DFT results

| Formula | Case | Functional | Remark | Result |
|---|---|---|---|---|
| vapor-phase SiF2 insertion into a bond of GeCl4 producing GeCl3SiClF2 | - | PBE0-D3(BJ)//ωB97X-D3(BJ) | - | reaction enthalpy at 298 K -188.8 kJ/mol |
| InCl3 adsorbed on H-terminated Si(100)-(2×1) with one H per dimer atom | coverage 0.85 per nm², reacted: 1 of its Cl on 1 Si, its In on 1 Si, inserted into a surface bond, and in the surface 1 Si-Si bond opened | HSE06-D3//r2SCAN+rVV10 | not checked against measurements; counts from the monomer, though the vapour can be largely dimers; other products may be lower | reactive adsorption energy from the gas (negative if exothermic) -1.14 eV |
| isolated neutral Ne–La atom pair | lowest state found, referenced to the free atoms | scalar-relativistic Hartree-Fock | not checked against measurements | interaction energy (3 Å apart) 0.181 eV |
| interstitial H near the interface of SiO2 on the polar faces of 4H-SiC | 7.0 Å into the 4H-SiC from interface 2, the C face, (000-1), of 4H-SiC against SiO2, bonded to 1 C + 1 Si at charge +1, bonded to 4 Si at charge -1 | HSE | one site in one model; a metastable level; this method missed its lab check | transition level above valence band of amorphous SiO2 (0/-1) 3.56 eV; transition level below conduction band of amorphous SiO2 (0/-1) 3.91 eV |